First-principles data

Calculations on hexagonal Hf$_6$AlSn$_2$ in P$\bar{6}$2m with r²SCAN yield a ratio of absorption cross-section to particle volume for a small sphere suspended in water at wavelengths of 400 to 700 nm of 16 μm²/μm³ and a ratio of absorption cross-section to particle volume for a small sphere suspended in water at wavelengths of 700 to 1350 nm of 4.0 μm²/μm³.
Calculations on tetragonal CaZr$_2$Pd$_9$ in P4/mmm with r²SCAN yield a ratio of absorption cross-section to particle volume for a small sphere suspended in water at wavelengths of 400 to 700 nm of 9.7 μm²/μm³ and a ratio of absorption cross-section to particle volume for a small sphere suspended in water at wavelengths of 700 to 1350 nm of 2.4 μm²/μm³.
With r²SCAN, we obtain for pyrochlore PbSnO$_3$ a ratio of absorption cross-section to particle volume for a small sphere suspended in water at wavelengths of 400 to 700 nm of 7.4 μm²/μm³ and a ratio of absorption cross-section to particle volume for a small sphere suspended in water at wavelengths of 700 to 1350 nm of 7.8 μm²/μm³.
With r²SCAN, we obtain for trigonal CrMnAs$_2$ in P$\bar{3}$m1 a ratio of absorption cross-section to particle volume for a small sphere suspended in water at wavelengths of 400 to 700 nm of 17 μm²/μm³ and a ratio of absorption cross-section to particle volume for a small sphere suspended in water at wavelengths of 700 to 1350 nm of 7.9 μm²/μm³.
Calculations on orthorhombic Zr$_2$Cu$_2$Al$_3$ in Cmcm with r²SCAN yield a ratio of absorption cross-section to particle volume for a small sphere suspended in water at wavelengths of 400 to 700 nm of 16 μm²/μm³ and a ratio of absorption cross-section to particle volume for a small sphere suspended in water at wavelengths of 700 to 1350 nm of 4.7 μm²/μm³.
With r²SCAN+rVV10, we obtain for hexagonal TiTe$_2$ in P6$_3$mc a ratio of absorption cross-section to particle volume for a small sphere suspended in water at wavelengths of 400 to 700 nm of 13 μm²/μm³ and a ratio of absorption cross-section to particle volume for a small sphere suspended in water at wavelengths of 700 to 1350 nm of 7.7 μm²/μm³.
Calculations on cubic La$_2$CuZn in Fm$\bar{3}$m with r²SCAN yield a ratio of absorption cross-section to particle volume for a small sphere suspended in water at wavelengths of 400 to 700 nm of 21 μm²/μm³ and a ratio of absorption cross-section to particle volume for a small sphere suspended in water at wavelengths of 700 to 1350 nm of 6.3 μm²/μm³.
Calculations on tetragonal Cu$_4$Zn$_4$Al in I4/mmm with r²SCAN yield a ratio of absorption cross-section to particle volume for a small sphere suspended in water at wavelengths of 400 to 700 nm of 14 μm²/μm³ and a ratio of absorption cross-section to particle volume for a small sphere suspended in water at wavelengths of 700 to 1350 nm of 3.5 μm²/μm³.